{"compound": "LaSc2O4", "space_group": "Fd-3m, No. 227", "method": "r2SCAN meta-GGA", "real part ε_1 of the complex permittivity for 633 nm light": 1.5, "dielectric loss factor ε″ at 633 nm wavelength": 0.63}